{"compound": "ordered In0.5Al0.5BAs2", "space_group": "R3m, no. 160", "method": "PET-MAD-S 1.6 (machine-learned potential)", "elastic stiffness c44 [GPa]": 39.44, "Voigt-Reuss-Hill Poisson ratio ν_VRH": 0.262, "Vickers hardness predicted by an empirical model [GPa]": 7.037, "longitudinal acoustic velocity (polycrystalline average) [km/s]": 5.391, "v_t (polycrystal) [km/s]": 3.060, "Debye temperature from elastic constants [K]": 377.5}
{"compound": "Li2BiNbO6", "space_group": "R-3", "method": "MACE-MPA-0 (machine-learned potential)", "elastic stiffness c44 [GPa]": 79.15, "Voigt-Reuss-Hill Poisson ratio ν_VRH": 0.259, "longitudinal acoustic velocity (polycrystalline average) [km/s]": 6.039, "v_t (polycrystal) [km/s]": 3.444, "Debye temperature from elastic constants [K]": 499.1}
{"compound": "ordered Ge0.75Sn0.25", "space_group": "P-6m2, no. 187", "method": "DFT (PBE)", "elastic stiffness c44 [GPa]": 29.80}
{"compound": "PtAu", "space_group": "R-3m", "method": "EAM (force field)", "elastic stiffness c44 [GPa]": 43.33}
{"compound": "Pt8Al2Te", "space_group": "P4/mmm, no. 123", "method": "SevenNet-0 (machine-learned potential)", "elastic stiffness c44 [GPa]": 8.60}
{"compound": "Zr2Rh4AlPb", "space_group": "R-3m, no. 166", "method": "PET-OMAD-S (machine-learned potential)", "elastic stiffness c44 [GPa]": 20.11, "Voigt-Reuss-Hill Poisson ratio ν_VRH": 0.417, "longitudinal acoustic velocity (polycrystalline average) [km/s]": 4.291, "v_t (polycrystal) [km/s]": 1.623, "Debye temperature from elastic constants [K]": 215.5}
{"compound": "SnSi2Ge3", "space_group": "I-4m2, no. 119", "method": "DFT (PBEsol)", "elastic stiffness c44 [GPa]": 55.80, "Voigt-Reuss-Hill Poisson ratio ν_VRH": 0.229, "Vickers hardness predicted by an empirical model [GPa]": 7.016, "longitudinal acoustic velocity (polycrystalline average) [km/s]": 5.337, "v_t (polycrystal) [km/s]": 3.165, "Debye temperature from elastic constants [K]": 364.7}
{"compound": "Pb4Sn3Se7", "space_group": "R-3m, no. 166", "method": "MACE-MPA-0 (machine-learned potential)", "elastic stiffness c44 [GPa]": 32.46, "Voigt-Reuss-Hill Poisson ratio ν_VRH": 0.299, "longitudinal acoustic velocity (polycrystalline average) [km/s]": 3.205, "v_t (polycrystal) [km/s]": 1.716, "Debye temperature from elastic constants [K]": 185.5}
{"compound": "Rh3Ag3Sb2", "space_group": "P4mm, no. 99", "method": "MACE-MPA-0 (machine-learned potential)", "elastic stiffness c44 [GPa]": 32.59}
{"compound": "ordered In0.5Ga0.25Al0.25As", "space_group": "P-4m2, no. 115", "method": "DFT (PBE)", "elastic stiffness c44 [GPa]": 39.70, "Voigt-Reuss-Hill Poisson ratio ν_VRH": 0.263, "Vickers hardness predicted by an empirical model [GPa]": 4.639, "longitudinal acoustic velocity (polycrystalline average) [km/s]": 4.410, "v_t (polycrystal) [km/s]": 2.501, "Debye temperature from elastic constants [K]": 277.9}
{"compound": "In3GaTeSe3", "space_group": "P3m1", "method": "PET-MAD-S 1.6+D3(BJ) (machine-learned potential)", "elastic stiffness c44 [GPa]": 8.73}
{"compound": "copper (Cu)", "method": "DFT (PBE)", "elastic stiffness c44 [GPa]": 77.41, "Voigt-Reuss-Hill Poisson ratio ν_VRH": 0.340, "longitudinal acoustic velocity (polycrystalline average) [km/s]": 4.848, "v_t (polycrystal) [km/s]": 2.385, "Debye temperature from elastic constants [K]": 347.8, "expt.": "C44 = 75 GPa (cubic, single crystal, 298 K), Poisson's ratio = 0.35 (annealed), longitudinal speed of sound = 5010 m/s (298 K, rolled), transverse speed of sound = 2325 m/s (298 K, annealed), Debye temperature = 315 K (fcc, 298 K)"}
{"compound": "TiTaB2", "space_group": "R-3m, no. 166", "method": "MACE-MPA-0 (machine-learned potential)", "elastic stiffness c44 [GPa]": 180.5, "Voigt-Reuss-Hill Poisson ratio ν_VRH": 0.259, "longitudinal acoustic velocity (polycrystalline average) [km/s]": 6.904, "v_t (polycrystal) [km/s]": 3.935, "Debye temperature from elastic constants [K]": 571.6}
{"compound": "FePt2Ni", "space_group": "P4/mmm, no. 123", "method": "MACE-MPA-0 (machine-learned potential)", "remark": "not the ground state", "elastic stiffness c44 [GPa]": 113.9, "Voigt-Reuss-Hill Poisson ratio ν_VRH": 0.316, "longitudinal acoustic velocity (polycrystalline average) [km/s]": 4.720, "v_t (polycrystal) [km/s]": 2.449, "Debye temperature from elastic constants [K]": 340.3}
{"compound": "InGaSe2", "space_group": "P-6m2", "method": "PET-OMAD-S+D3(BJ) (machine-learned potential)", "elastic stiffness c44 [GPa]": 10.29, "Voigt-Reuss-Hill Poisson ratio ν_VRH": 0.287}
{"compound": "AlBNAs", "space_group": "R3m, no. 160", "method": "PET-OMat-S (machine-learned potential)", "elastic stiffness c44 [GPa]": 67.62}